Calculations on Ni3Mg2P in R-3m with r2SCAN meta-GGA yield a net magnetic moment μ of 0.00 Bohr magnetons per atom.

Calculations on Zr2HfC3 in Immm with r2SCAN meta-GGA yield a net magnetic moment μ of 0.00 Bohr magnetons per atom.

Calculations on VO(SO4) (oxovanadium(IV) sulfate) in Cc with r2SCAN+U+rVV10 (remark: the magnetic order is undecided) yield a net magnetic moment μ of 0.14 Bohr magnetons per atom.

With r2SCAN meta-GGA, we obtain for Ru3GdKGeSi2 in P4/nmm (remark: the magnetic order is undecided) a net magnetic moment μ of 0.89 Bohr magnetons per atom.

Calculations on MgZn5O6 in Cmc21 with HSE06 hybrid DFT yield a net magnetic moment μ of 0.00 Bohr magnetons per atom.

Calculations on AlNiLiBr6 in C2 with r2SCAN meta-GGA (remark: the magnetic order is undecided) yield a net magnetic moment μ of 0.22 Bohr magnetons per atom.

With r2SCAN meta-GGA, we obtain for Al3LaSiC4 in I4/m a net magnetic moment μ of 0.00 Bohr magnetons per atom.

Calculations on Co3V2O8 in Cmce with r2SCAN+U yield a net magnetic moment μ of 0.69 Bohr magnetons per atom.